Calculated properties

- Cl₆InK₃ (R3̄), Cuᵢ× center, calculated in a cell of 30 atoms: HSE06 calculated largest Eg near the Fermi energy 2.000 eV, calculated E_gap (HOMO-LUMO) 1.212 eV, total spin moment per cell 1 μB, maximum spin magnetic moment on a single atom 0.248 μB
- Ba3SrNb2O9 (P-3m1), Na substituting for Ba (12-fold site), 1 in 9: HSEsol calculated largest Eg near the Fermi energy 3.892 eV, calculated E_gap (HOMO-LUMO) 0.046 eV, total spin moment per cell 1 μB, maximum spin magnetic moment on a single atom 0.164 μB
- O1-NiO₂ (P3̄m1): r2SCAN50 calculated largest Eg near the Fermi energy 5.781 eV, calculated E_gap (HOMO-LUMO) 5.781 eV
- BaPbHf2O6 (Amm2), Ga substituting for Pb, 1 in 4: HSE06 calculated largest Eg near the Fermi energy 2.030 eV, calculated E_gap (HOMO-LUMO) 2.030 eV, total spin moment per cell 1 μB, maximum spin magnetic moment on a single atom 0.224 μB